Simulation summary

| Compound | Symmetry | Case | Method | Remark | Result |
|---|---|---|---|---|---|
| ThRuC2 | P41 | - | DFT (r2SCAN) | - | density 10.15 g/cm³; energy above competing phases 43 meV/atom; cohesive energy 7.18 eV/atom; states at Fermi level 0.21 per eV per atom |
| YHf4Ta4N10 | P2/m | - | DFT (r2SCAN) | - | density 12.18 g/cm³; cohesive energy 7.31 eV/atom; states at Fermi level 0.29 per eV per atom |
| Ni4GeSi3 | P21/m | - | DFT (r2SCAN) | - | shear modulus 85 GPa; Young's modulus 220 GPa |
| NaGdNiWO6 | P21 | - | hybrid DFT (HSE06) | - | volume 11.5 Å³ per atom |
| Ca9(O2)(OH)16 | C2/m | - | DFT (r2SCAN) | - | formation energy -2.00 eV per atom |
| CuAu-type NiPt | - | (001) facet | DFT (r2SCAN) | - | work function 4.24 eV |
| LiCa2InSi2 | Pnma | - | DFT (r2SCAN) | - | volume 21.9 Å³ per atom |
| Cu3As | Pm-3m | (111) facet, sites: 1 | RPA, on RPBE's structures | - | adsorption energy of S in the RPA -1.01 eV |
| AcSnGe | Cmcm | (041) facet | DFT (r2SCAN) | - | surface energy 0.60 J/m² |
| Cr3Pt2N2 | P-3m1 | - | DFT (r2SCAN) | - | volume 11.3 Å³ per atom |
| In2Hf3S6 | P-31m | (0001) facet | DFT (r2SCAN) | on (0001), next to In and S | barrier to splitting gaseous H2 in r2SCAN 2.13 eV; transition-state energy for splitting H2 in r2SCAN 2.13 eV |
| Mg3Be4Te7 | C2 | - | hybrid DFT (HSE06) | - | calculated least direct gap 3.06 eV |